- AlZn$_2$Pd$_4$La [R$\bar{3}$m, No. 166]: r²SCAN interband ε2 (3 eV) 7.8, interband ε2 (5 eV) 5.8
- KWO$_8$P$_2$ [P2$_1$/c, No. 14]: r2SCAN+U mean spins with what they induce (W) 1 μB